Compound	System	Functional	Remark	¹⁷O quadrupole coupling constant (C_Q) [MHz]
InGaZnO₄ in the amorphous state	O atom (bonded to 2 In, 1 Ga and 1 Zn; 3.69 Å from the defect) at interstitial H (charge -1; as a hydroxyl; nearest metals Zn at 2.4 Å, Ga at 2.7 Å, In at 2.8 Å, In at 2.9 Å and Zn at 3.3 Å)	LAK on r²SCAN geometries	such values missed their lab check; a learned potential made the glass; metals trap two of the electrons, and in HSE06 such forms are almost never as stable as charge +1; includes a lasting rearrangement of the glass	-3.46